Computed values

| compound | space group | case | theory | remark | result |
|---|---|---|---|---|---|
| SiO2 | P6322 | Re substituting for Si, 25% Re | LAK | doubtful: differences from other cells or methods may come from unequal k-meshes, smearings or other settings | largest spin moment on one atom 0.830 μB |
| LaPSe | Pnma | - | PBE0 | - | computed band gap 1.53 eV |
| ZrTi4Pt | Cmmm | - | r²SCAN | - | volume 17.5 Å³ per atom |
| Mg3Si2 | P4/mbm, No. 127 | - | PET-OMAD-S (machine-learned potential) | - | shear modulus (Hill average) 29.37 GPa; Young's modulus (Hill average) 75.62 GPa; elastic constant C11 99.97 GPa; elastic constant C12 49.51 GPa; elastic constant C13 36.95 GPa; elastic constant C33 89.53 GPa |
| PdZrSb2 | - | slab cut parallel to the (100) plane, thickness t ≈ 8 Å (ordered-cell indices), Bi substitution at the outermost Sb sites | r²SCAN | doubtful | density of states within about 0.2 eV of the Fermi level 0.624 states/eV per atom |
| Sc3SiC | Pm-3m, No. 221 | - | HSE06 | - | Poisson's ratio (Hill average) 0.172 |
| Nb2RhS6 | C2/m, No. 12 | ultrathin sheet, 1L nanosheet | HSE06+D3(BJ) | doubtful: it includes the strain energy of another functional's geometry | formation energy -0.89 eV per atom |
| Sc3N2 | P-3m1, No. 164 | carbon substitutional on nitrogen (C_{N}), substituted fraction x = 1/14 | PBEsol | - | substitution energy 2.68 eV |
| AuAg12Sn3 | Amm2, No. 38 | neutral gold on the silver site (Au_{Ag}) (site 1 of 7), 32 atoms per supercell, pure elements as reference | HSE06 | doubtful: it includes the strain energy of another functional's geometry | formation energy -0.11 eV |
| Zr3In | P63/mmc, No. 194 | (10-10) surface plane, thickness t = 10.8 Å | r²SCAN | - | work function 3.32 eV |
| V4Ru4Ni5 | I4/m | - | HSE06 | - | computed band gap 0.00 eV |
| TlInF3 | C2/m, No. 12 | (110) surface plane, thickness t = 4.2 Å | HSEsol | - | electron affinity 2.85 eV |